DFT results

We ran HSE06 at r²SCAN's lattice on the N(O)-N(O) associate in rhombohedral perovskite lanthanum aluminate (q = +1, point group C1) and found that its N–N bond length at the defect is 1.393 Å.